{"compound": "MgZrTe2", "space_group": "P63/mmc", "system": "at 2 GPa", "method": "HSE06", "ΔV/V [%]": -2.661}
{"compound": "orthorhombic Sc4CSeS2", "space_group": "Cmme, #67", "method": "r2SCAN", "atomic volume [Å³ per atom]": 17.4}
{"compound": "tetragonal CrPdNi6", "space_group": "P4/mmm, #123", "method": "PET-OMat-S (machine-learned potential)", "atomic volume [Å³ per atom]": 11.4}
{"compound": "MgCd2ZnSe4", "space_group": "P-42m", "method": "HSE06", "atomic volume [Å³ per atom]": 26.8}